Computed values

formula, system, theory, remark, eigenvalue of A(²⁹Si) closest to zero [MHz], middle principal silicon-29 HFC value by magnitude [MHz], largest-magnitude principal component of A(²⁹Si) [MHz]
silicon, "calcium in an interstitial position (Ca_{i}), charge +1, spin 1/2, about C3v symmetry, nucleus: Si with 4 Si at 2.34 to 2.50 Å and 1 Ca at 2.83 Å, 2.83 Å from the atom with the most spin, mean of 3 alike", hybrid DFT (HSE06), probably depends on the cell's size; the isotropic part lacks core polarization, 2.90, 3.02, -9.21